compound & system & method & remark & a-axis Born effective charge averaged over the Ti atoms [e] & mean Born charge of titanium in the b direction [e] & ⟨Z*cc⟩ of Ti [e] & a-axis Born effective charge averaged over the Si atoms [e] & mean Born charge of silicon in the b direction [e] & ⟨Z*cc⟩ of Si [e] \\
\hline
(100)-oriented TiO2/SiO2 superlattice in the rutile structure & P2/m phase, 5/1 stacking of cation planes, no applied stress, in the undistorted rutile frame & PBEsol on r2SCAN+rVV10 geometries & not checked against measurements & 5.53 & 5.62 & 7.63 & 6.11 & 5.28 & 4.26 \\